Computed values

Formula; Space group; System; Theory; Calculated smallest direct gap [eV]
trigonal MgZnSSe; P3m1; at 1.5 GPa; rSCAN; 2.667